Calculated properties

Tl₅BiS₄ [C2/m]; r2SCAN+rVV10; E_f: -0.44 eV per atom
Ac₂ZnCoO₆ [Fm3̄m]; r2SCAN+U; E_f: -2.60 eV per atom
RbCrP2Se3S4 [C2]; r2SCAN+rVV10; E_f: -0.64 eV per atom
SrLaAuS₃ [Cmcm]; r2SCAN; E_f: -1.82 eV per atom
LaIr₂B₂N [I4/mmm]; r2SCAN; E_f: -1.05 eV per atom
MgHfNiCu [F4̄3m]; r2SCAN; E_f: -0.22 eV per atom
VTeF2 [P2/c]; r2SCAN+U+rVV10; E_f: -2.10 eV per atom
NaCoGaF₆ [P3̄1c]; r2SCAN+U; E_f: -2.78 eV per atom
KNd₃Te₈ [P2₁/c]; r2SCAN+rVV10; E_f: -1.34 eV per atom
C₂₈H₂₄Cd₂N₆O₁₂ [P1̄]; r2SCAN+rVV10; E_f: -0.31 eV per atom
MnTa2Se2S4 [Cc]; r2SCAN+rVV10; E_f: -0.99 eV per atom
Ta₄Nb₃W [P4/mmm]; r2SCAN; E_f: -0.02 eV per atom
Sc₃Pd₂Zn₇ [R3̄m]; r2SCAN; E_f: -0.46 eV per atom
LiSn₂F₅ [Cc]; r2SCAN; E_f: -2.54 eV per atom
Cs₄KReO₆ [C2/m]; r2SCAN; E_f: -1.77 eV per atom
Sc4Co2Pd [R-3m]; r2SCAN; E_f: -0.34 eV per atom